The (100) surface of Ir2Si (space group Pnma) (7.9 Å film) was studied in r2SCAN+SOC, where its WF equals 4.98 eV.